Calculated properties

PBEsol+D3 gives Te substituting for Cl in CdC4N2H4Cl2 (C2/m) (1/4 substitution) (remark: doubtful: it includes the strain energy of another functional's geometry) a substitution energy of 3.35 eV.